DFT results

CsCmW2O8 in C2/c, #15 by r2SCAN => calculated least direct gap 3.70 eV
ScHfRh2 in P4/mmm, #123 by r2SCAN => shear modulus 22.0 GPa, Young's modulus 63.2 GPa, Poisson ratio 0.43, density 10.5 g/cm³, hydrostatic bulk modulus 160 GPa, universal anisotropy index 21
TiMo8 in I4/mmm, #139 by r2SCAN => states at the Fermi level 0.49 per eV per atom
La2Ag3Ga4Al in P-4m2, #115 by r2SCAN => unscreened plasma energy of free electrons 4.66 eV, least unscreened plasma energy over polarisations 3.59 eV, lowest plasmon 12.84 eV, plasmonic quality −ε1/ε2 at 633 nm 0.31, sunlight absorbed by an opaque piece 40 %, daylight through a 10 nm film 28 %
LaCo2PN in Cmcm, #63 by r2SCAN => plasma frequency 2.44 eV, rms Fermi velocity 2.27 ×10⁵ m/s, resistivity times mean free path 20.7 ×10⁻¹⁶ Ω m², lowest plasma frequency 1.85 eV, highest plasma frequency 2.99 eV, resistivity times mean free path along best axis 16.1 ×10⁻¹⁶ Ω m²
PuPtH6 in R-3m, #166 by r2SCAN => volume 9.4 Å³/atom
Ca3Mn4Si4 in I-43m, #217 by r2SCAN => field gradient Vzz (Ca) -4.51 ×10²¹ V/m², field gradient's asymmetry (Ca) 0.05, quadrupole coupling size (Ca) 4.45 MHz, highest NQR line (Ca) 0.953 MHz, field gradient Vzz (Mn) -3.59 ×10²¹ V/m², field gradient's asymmetry (Mn) 0.92
cubic CsGeBr3 by r²SCAN+rVV10 shifted to the HSE06 gap => refractive index at long wavelengths 2.66, electronic permittivity 7.06, refractive index at 589 nm 2.98, onset of direct absorption at 1 per μm 0.90 eV, calculated onset above band gap 0.04 eV, onset of direct absorption at 10 per μm 1.91 eV
C10H11BrClNO3 in P21, #4 by r²SCAN+rVV10 => shear modulus 6.2 GPa, Young's modulus 16.4 GPa, Poisson ratio 0.33, density 1.91 g/cm³, hydrostatic bulk modulus 14.4 GPa, universal anisotropy index 4.5
Ba4PdIn in C2/c by r2SCAN => volume 43.6 Å³/atom
CaAu2Sn in Fm-3m, #225 by r2SCAN => electrons per atom (filled shells, Au 5d) 9.8, band centre from the Fermi level (filled shells, Au 5d) -4.59 eV, electrons per atom (filled shells, Sn 5s) 1.7, band centre from the Fermi level (filled shells, Sn 5s) -7.22 eV, electrons per atom (filled shells, Sn 5p) 3.2, band centre from the Fermi level (filled shells, Sn 5p) -3.17 eV
LiYb(CN2)2 in Pbcn by r2SCAN => field gradient Vzz (Li) 0.035 ×10²¹ V/m², field gradient's asymmetry (Li) 0.82, quadrupole coupling size (Li) 0.034 MHz, highest NQR line (Li) 0.019 MHz, field gradient Vzz (C) -4.20 ×10²¹ V/m², field gradient's asymmetry (C) 0.02
pyrochlore Sm2Sn2O7 by r2SCAN => mean Bader basin volume (Sm) 15.2 Å³, mean Bader basin volume (Sn) 10.1 Å³, mean Bader basin volume (O) 13.6 Å³
Ti4SnP2S in P-6m2 by r2SCAN => resistivity times mean free path along worst axis 28.2 ×10⁻¹⁶ Ω m²
Cs2MgF4 in I4/mmm, #139 by r2SCAN => elastic constant (C11) 71.7 GPa, elastic constant (C12) 33.8 GPa, elastic constant (C13) 21.0 GPa, elastic constant (C33) 52.5 GPa, elastic constant (C44) 11.9 GPa, elastic constant (C66) 38.9 GPa
Ba2CuZn4Ga3 in P-4m2, #115 by r2SCAN => absorption of a small sphere in water (400 to 700 nm) 19 μm²/μm³, absorption of a small sphere in water (700 to 1350 nm) 5.6 μm²/μm³
SrAcGa3 in Cmcm, #63 by r2SCAN => mean Bader charge (Sr) 1.31 e, mean Bader charge (Ac) 1.60 e, mean Bader charge (Ga) -0.97 e
BiIn2AlS6 in C2/c, #15 by r²SCAN+rVV10 => distance to the next valence band 0.00 eV
CuPdO3 in Cmmm, #65 by r2SCAN => magnetic moment 0.00 μB/atom
LiFe3O4 in P-1 by r²SCAN+U => magnetic moment 0.00 μB/atom
KMnTe2 in I-4m2, #119 by r²SCAN+rVV10 => width of hyperbolic range 0.00 eV, mean interband ε2 from 800 to 2500 nm 6.5
K2MgGeSe4 in I-42m, #121 by r²SCAN+rVV10 => hole mass (in the ab plane) 0.86 m_e, hole mass (along c) 1.6 m_e
Sc6Pt2In in Immm, #71 by r2SCAN => unscreened plasma energy of free electrons 1.40 eV, least unscreened plasma energy over polarisations 1.31 eV, lowest plasmon 12.69 eV, plasmonic quality −ε1/ε2 at 633 nm 0.20, sunlight absorbed by an opaque piece 45 %, daylight through a 10 nm film 31 %
KLiInAs2 in C2/m, #12 by r²SCAN+rVV10 => electron effective mass 0.13 m_e
Cs5Am2S4ICl8 in Immm, #71 by r²SCAN+rVV10 => band centre from the valence band top (filled shells, S 3p) -2.92 eV, electrons per atom (filled shells, I 5p) 5.7, band centre from the valence band top (filled shells, I 5p) -0.64 eV, electrons per atom (filled shells, Cl 3p) 5.5, band centre from the valence band top (filled shells, Cl 3p) -2.11 eV
Bi2Sn2Te5 in P-3m1 by r²SCAN+rVV10 => bulk modulus 30 GPa
CdCrO4 in C2/m, #12 by HSE06 => calculated band gap 3.77 eV
RbGdMnTe3 in Cmcm, #63 by r²SCAN+rVV10 => distance to the next valence band of its spin 0.00 eV
RaMgBiH in P3m1, #156 by r²SCAN+rVV10 => electron effective mass 0.25 m_e
HfH2Se in R3m, #160 by r²SCAN shifted to the HSE06 gap => refractive index at long wavelengths 3.59, electronic permittivity 12.9, refractive index at 589 nm 3.19, birefringence at long wavelengths 0.573, birefringence at 589 nm 0.553, onset of direct absorption at 1 per μm 1.32 eV
Sr3Cu2Al9 in Immm, #71 by r2SCAN => width of hyperbolic range 0.00 eV, mean interband ε2 from 800 to 2500 nm 37
Mg6Zn2In in Immm, #71 by r2SCAN => permittivity at 633 nm (ε1) -31, permittivity at 633 nm (ε2) 19